Relaxed structures from a DFT study of the gas-phase protolysis In(NH2)2F + NH3 → In(NH2)3 + HF

They can include metastable forms and fragments. Learned potentials proposed many of the starting structures.

The reactants' complex (1 F, 7 H, 1 In and 3 N atoms, singlet), relaxed in ωB97X-D3(BJ):
12
pbc="F F F"
In 0.154 -0.328 0.465
F 0.887 0.902 1.858
N -1.807 -0.814 0.752
H -2.147 -0.527 1.662
H -2.027 -1.798 0.653
N 1.591 -1.258 -0.646
H 1.45 -2.25 -0.792
H 2.518 -1.147 -0.251
N -0.132 1.58 -0.805
H -1.108 1.751 -1.025
H 0.212 2.326 -0.207
H 0.408 1.565 -1.664
